Within rev-vdW-DF2, SiH2CH3* → SiHCH3* + H* on the Sc/Si-terminated ScSi(010) surface (lattice constants c < a < b) (remark: this method missed its lab check; the program warned about an electronic state) is found to have a transition-state energy relative to the adsorbed reactant of 0.29 eV.

CF2O* → CFO* + F* on Rh(211) was studied in r2SCAN+rVV10//rev-vdW-DF2 (remark: the same calculation in rev-vdW-DF2 missed its lab check; the slab's lower magnetic state isn't used), where its transition-state energy relative to the adsorbed reactant equals 0.26 eV and its transition-state level on the energy profile, with the gas-phase reactant as zero equals -0.90 eV.

Within RPBE//rev-vdW-DF2, the reaction Ta(NH3)Br4* → Ta(NH3)Br3* + Br* on N-terminated ε-TaN(10-11) (remark: the top lies below the separated reactants or products) is found to have a transition-state energy relative to the adsorbed reactant of -0.01 eV.

Within optB88-vdW//rev-vdW-DF2, the reaction Sc(acac)2* → Sc(CH3C(O)CHC(CH2)O)(acac)* + H* on Al/Sc-terminated Al3Sc(111) (acac: acetylacetonate) (remark: the same calculation in rev-vdW-DF2 missed its lab check) is found to have a transition-state energy relative to the adsorbed reactant of 0.60 eV.